Compound; Space group; Method; Formation energy from the elements [eV/atom]
intermetallic CaCu2GaAl; #119; DFT-PBEsol; -0.3
Cd2Zn2S3Se; #35; PET-OMAD-S (machine-learned potential); -0.7